DFT results

According to RPBE, W5Si3 (pentatungsten trisilicide) (space group I4/mcm) (W5Si3 structure, under uniaxial tensile stress along [110]) (remark: not checked against measurements; in r2SCAN an instability sets in before the peak) has an engineering tensile strain at the peak stress of 15 %. According to PBEsol, Si2N2O (disilicon dinitride oxide) (space group Cmc2_1) (sinoite structure, axes c < b < a, uniaxial tension along [001], other stresses relaxed) (remark: not checked against measurements) has an engineering tensile strain at the peak stress of 21 %. According to RPBE, Ni2Al3 (space group P-3m1) (D513, tensile strain along [0001], remaining stresses relaxed) (remark: not checked against measurements) has an engineering tensile strain at the peak stress of 20 %. At the r²SCAN level, Mo3Si (trimolybdenum silicide) (space group Pm-3n) (Cr3Si structure, under uniaxial tensile stress along [110]) (remark: not checked against measurements; in r2SCAN an instability sets in before the peak) shows an engineering tensile strain at the peak stress of 25 %. According to RPBE, ZrAl3 (zirconium trialuminide) (space group I4/mmm) (D0₂₃, [100] uniaxial tensile stress, other stress components relaxed to zero) (remark: not checked against measurements; in r2SCAN an instability sets in before the peak) has an engineering tensile strain at the peak stress of 20 %. According to PBEsol, CoSi (cobalt monosilicide) (space group P2_13) (B20 structure, tensile strain along [110] with all other stress components zero) (remark: not checked against measurements) has an engineering tensile strain at the peak stress of 14.1 %. According to r²SCAN, ZrC (space group Fm-3m) (in tension along [100], other stresses relaxed) (remark: not checked against measurements; in r2SCAN an instability sets in before the peak) has an engineering tensile strain at the peak stress of 20 %. According to RPBE, In2O3 (indium sesquioxide) (space group Ia-3) (bixbyite (Ia-3), pulled along [110], other stress components allowed to relax) (remark: not checked against measurements; earlier instabilities weren't tested) has an engineering tensile strain at the peak stress of 13.8 %. According to PBEsol, RuO2 (ruthenium oxide) (space group P4_2/mnm) (rutile type, tensile loading in the [001] direction, transverse and shear stresses relaxed) (remark: not checked against measurements; in r2SCAN an instability sets in before the peak) has an engineering tensile strain at the peak stress of 20 %.